{"compound": "amorphous InGaZnO4 (cooled at 270 K/ps)", "system": "O atom (bonded to 2 In and 1 Ga; to 3 In and 1 Ga without the defect; 3.46 Å from the defect) at interstitial H (charge +1; as a hydroxyl; nearest metals Zn at 2.6 Å, Zn at 2.6 Å, Zn at 2.7 Å, In at 2.9 Å and Ga at 3.1 Å)", "method": "LAK on r2SCAN geometries", "remark": "such values missed their lab check; a learned potential made the glass", "¹⁷O quadrupolar coupling constant C_Q [MHz]": 3.30}